DFT results

Formula	Space group	System	Method	Remark	Result
gaseous Ta(CH3)3Cl	-	-	ωB97M-V//ωB97X-D3(BJ)	-	2S+1 (ground state) 2
β-Si$_3$N$_4$	P6$_3$/m, #176	substitutional Pb impurity at the Si site ($\mathrm{Pb_{Si}}$), charge 0, atom: N with 2 Si at 1.69 Å and 1 Pb at 2.06 Å, 2.1 Å from the defect	PBEsol ΔSCF on r2SCAN geometries	such values missed their lab check	N 1s binding energy shift with respect to the corresponding site in the pristine bulk -0.57 eV; N 1s XPS chemical shift vs. the mean of all nitrogen sites in the defect-free crystal -0.47 eV
dried amorphous SiO2, with strained, exposed Si and 1.4 free OH per nm²	-	surface Si atom (bonded to 3 O, and to C of the adsorbate; 1.4 Å below the adsorbate-free surface's top heavy atom) beside reacted GaMe3 (split into C2H6Ga (on O) and CH3 (on Si)), coverage 0.69 per nm²	r2SCAN+rVV10	one small patch, and a learned potential made the glass; the surface is metastable, as it has a lower form; other products may be lower	distance from Si to its nearest bonded O neighbour 1.62 Å; maximum bond distance r$_{max}$(Si–O) 1.65 Å; length of the Si-C bond to the adsorbed species 1.84 Å
Cu	Fm$\bar{3}$m, #225	Si-vacancy complex ($\mathrm{Si_{Cu}}$–$\mathrm{V_{Cu}}$), in the lowest form on its migration path	DFT-PBEsol	a rival form or path lies close; this method missed its lab check	algebraically smallest eigenvalue of P$_{ij}$, the elastic dipole tensor (positive if the crystal expands) -4.3 eV; intermediate principal elastic dipole component (sign convention: positive = expansive) -3.8 eV; maximum eigenvalue of the elastic dipole tensor P$_{ij}$ (positive = expansive) -3.2 eV
intermediate in the aqueous cleavage of the Ge-O bond of GeH3-OH by HF with H3O⁺	-	3 further explicit waters, etchant at 1 mol/L, its parts already together, associative path; at this point: adduct	B3LYP-D4/C-PCM	-	d(Ge–O) for the bond to the leaving group 2.344 Å; length of the new Ge-F bond 1.904 Å; angle between the newly bound group and the leaving group at the reaction center 179 °
gaseous HfFCl2⁺	-	singlet, cation of: dichlorofluorohafnium	ωB97X-D3(BJ)	-	interatomic distance d(Hf-F) 1.846 Å; Hf–Cl interatomic distance (central atom to ligand) 2.255 Å; Cl-Hf-Cl bond angle 111 °; angle Cl-Hf-F 111 °
hydrogenated amorphous silicon carbon nitride (SiCN:H) with 39 at.% H (model composition Si$_{36}$N$_{22}$C$_{28}$H$_{54}$)	-	reaction Si-C + NH3 → Si-NH2 + H-C of one molecule with one Si-C bond, at one 1.92 Å bond picked for a low transition state, with the attacked Si bonded to 2 N and 2 C, and the leaving C to 1 H and 3 Si at angles of 93°, 102° and 146° to the bond, at the transition state	r2SCAN+rVV10	the glass is a bond-switching model	imaginary frequency (rest of the glass fixed) 677 cm^-1; separation between the Si under attack and the departing C 2.58 Å; Si(attacked)–N(molecule) distance 1.90 Å; N(molecule)–H(transferred) distance 1.13 Å; distance d(C–H) between the leaving and transferred atoms 1.59 Å
hydroxylated m-HfO$_2$($\bar{1}$11) slab with 2.3 singly coordinated and 2.3 bridge-bonded OH groups per nm² of surface	-	surface Hf atom (bonded to 6 O, and to F of the adsorbate; 1.6 Å below the adsorbate-free surface's top heavy atom) beside reacted CF2 (split into CHF (with H from the slab, on O) and F (on Hf)), coverage 0.76 per nm²	PBEsol ΔSCF on r2SCAN+rVV10 geometries	its lab check passed, but had no case like this; other products may be lower; less sure for a transition metal in a compound	E$_B$(Hf 4f7/2) − E$_B$(substrate Hf 4f7/2) 0.21 eV
InGaZnO$_4$ in the amorphous phase	-	O atom (bonded to 1 In, 1 Ga and 2 Zn; to 1 In, 1 Ga and 1 Zn without the defect; 3.08 Å from the defect) at an O vacancy holding two H (charge 0; as two H on metals; the missing O was bonded to 1 Ga and 2 Zn; nearest metals Zn at 1.5 Å, Zn at 2.7 Å, Zn at 2.8 Å, Zn at 3.5 Å and Ga at 3.5 Å)	HSE06 on r2SCAN geometries	such values missed their lab check; a learned potential made the glass; the structure isn't a minimum in HSE06; includes a lasting rearrangement of the glass; the sign means little, as η is near 1	¹⁷O C_Q 3.13 MHz
clean platinum (111) surface	-	reaction MoCl5 → MoCl4* + Cl*, 1.07 nm² cell	rev-vdW-DF2//r2SCAN+rVV10	not checked against measurements; its electronic state is in doubt	ΔE$_r$ for forming the adsorbed products from the non-interacting reactants -2.58 eV
bare Ru(0001)	-	(cyclopentadienyl)tris(dimethylamido)hafnium adsorbed on a full inhibitor layer of benzenethiol (bound by PhSH → C6H5* + S* + ½ H2; 1.9 per nm²), less one molecule per cell,, 1.57 nm² cell	r2SCAN+rVV10	not checked against measurements	E$_{ads}$ of the molecule (negative = bound) -2.17 eV
excess Al atom in non-crystalline Y$_2$O$_3$	-	charge +3, mean over cells	r2SCAN+rVV10 on r2SCAN geometries	not checked against measurements; a learned potential made the glass; may be too low, as a lower state was found	barrier to diffuse 10 Å from its lowest-energy site 3.82 eV
Si$_2$N$_2$O	Cmc2$_1$, #36	substitutional B impurity at the Si site ($\mathrm{B_{Si}}$), charge 0, spin 1/2, about C1 symmetry, nucleus: Si with 1 O at 1.61 Å and 3 N at 1.69 to 1.81 Å, 1.81 Å from the atom with the most spin, mean of 2 alike	DD-PBE0 on HSE06 geometries	the isotropic part lacks core polarization	Si-29 contact hyperfine constant 28.5 MHz; A$_{dip}$(²⁹Si) (A∥ = A$_{iso}$ + 2A_dip) 0.32 MHz
zinc blende Al0.75Sc0.25N with Y on 2.08% of the cation sites	-	stress-free, one quasi-random Al35Sc12YN48 cell	r2SCAN+rVV10	-	effective coordination number (ECN) of Al 4.0; average bond length of Al 1.910 Å; effective coordination number (ECN) of Sc 4.0; average bond length of Sc 2.066 Å; effective coordination number (ECN) of Y 4.0; average bond length of Y 2.181 Å
CH$_3$CH$_2$I* → CH$_2$CH$_2$I* + H* on Mo(110) already carrying 2.7 × 10¹⁴ CH$_2$CHCH$_2$/cm²	-	1.12 nm² cell	r2SCAN+rVV10//rev-vdW-DF2	not checked against measurements	ΔE of reaction with adsorbates at infinite separation -0.03 eV
oxygen vacancy in amorphous indium–zinc oxide (In:Zn atomic ratio 2:1)	-	168-atom sample no. 5	DFT (r2SCAN)	a learned potential made the glass; not checked against measurements; corrected for the glass's own relaxation	macroscopic migration barrier, highest saddle on the easiest long-range path minus deepest-site energy, q = +2 1.01 eV
Au	Fm$\bar{3}$m, #225	isolated 1.17 nm thick (110) slab, 8 atomic layers	PBEsol on rescaled r2SCAN geometries	not checked against measurements	formation energy per atom relative to the parent bulk crystal at 0 K 0.227 eV per atom; effective surface energy γ$_{eff}$ at 0 K (excess energy per nominal area) 1.23 J/m^2
isolated neutral Li–Sb diatomic system	-	lowest electronic state found, head-on collision, by centre-of-mass energy	scalar-relativistic CCSD(T)	not checked against measurements	r$_{min}$ at 1 eV 1.857 Å; r$_{min}$ at 3 eV 1.676 Å; r$_{min}$ at 10 eV 1.336 Å; r$_{min}$ at 30 eV 1.035 Å; r$_{min}$ at 100 eV 0.762 Å; r$_{min}$ at 300 eV 0.534 Å
gas-phase DEA reaction C$_3$F$_6$ + e⁻ → CF$_2$CFCF$_2$ + F⁻	-	parent molecule: hexafluoropropene	ωB97M-V//ωB97X-D3(BJ)	not checked against measurements	thermodynamic energy threshold E$_{thr}$ at 0 K 1.71 eV
TiN(001)/m-HfO$_2$(010)/TiN(001) stack with 7.5 extra O atoms per nm²	-	O atom (bonded to 3 Hf at 2.07 to 2.23 Å and 1 La at 2.30 Å; bonded to the added La; 4.8 Å into the monoclinic HfO2(010) from the electrode's outer plane) at La on Hf's site (3.0 Å into the monoclinic HfO2(010) from the electrode's outer plane) in a stack	LAK ΔSCF on r2SCAN geometries	atoms' shifts narrowly missed their lab check; one small model of the interface; includes a wider rearrangement of the stack	O 1s binding energy shift with respect to the same atom without the defect -0.94 eV
(010)-oriented β-Ga$_2$O$_3$ with a hydroxylated surface (5.8 terminal and 5.8 bridging OH/nm² before exchange) on which fluorine has displaced 0.7 OH/nm²	-	1.37 nm² cell	r2SCAN+rVV10	-	broken back-bond count per simulation cell 0.0
otherwise clean GaN(11-20)	-	reaction H2O(g) + CH3* → OH* + CH4(g) (exchange with a surface group; the molecule's H atom bonds to the surface group's C atom, and the rest of the molecule stays on the surface) at a surface Ga atom, a neighbouring N bears H, 1.14 nm² cell	r2SCAN+rVV10	the saddle covers only part of the step	TS bond length of the new H-C bond 1.32 Å; TS bond length of the scissile O-H bond 1.39 Å; TS bond length of the scissile Ga-C bond 2.14 Å; lower bound for the imaginary frequency ν‡ at the saddle point 1053 cm^-1
the reaction Mo(NH2)Cl3* → Mo(NH)Cl3* + H* on Mo/N-terminated β-Mo2N(001)	-	-	harmonic transition-state theory on RPBE//rev-vdW-DF2	the program warned about an electronic state	log10 of the reverse rate constant in s⁻¹ at 300 °C, per site at unit coverages 1.8
RhCl(PF₃)₂(ads) → RhCl(PF₃)(ads) + PF₃(ads) on Si-covered Rh(111), initial Si coverage 10.2 atoms nm⁻²	-	1.57 nm² cell	optB88-vdW//rev-vdW-DF2	the same calculation in rev-vdW-DF2 missed its lab check on clean surfaces' barriers; the surface itself rearranges; only an estimate, as no saddle converged; the clean surface's value is doubtful	coverage-induced shift of the transition-state energy from its clean-surface value, both relative to the gas phase -0.06 eV